Simulation summary

Within MS-PBEl, 6H-BaFeO3 is found to have an electronic density of states near the Fermi level (within about 0.4 eV) of 0.216 states/eV per atom, a spin polarization near the Fermi level of -98.24 % and a maximum atom-resolved spin moment of 3.820 μ_B. The (100) surface of BaInAlTe4 in P4/nbm (12.8 Å film) was studied in r²SCAN, where its electron affinity equals 4.08 eV. Within HSE06, Nb3WMo2(001) in Imma (20.3 Å slab) is found to have a vacuum work function of 4.65 eV. A neutral Sn antisite on the Rh site (Sn(Rh)) in RhPtPdSn in Pmmm (periodic cell with 32 atoms) was studied in r²SCAN+SOC, where its electronic density of states near the Fermi level (within about 0.4 eV) equals 0.528 states/eV per atom.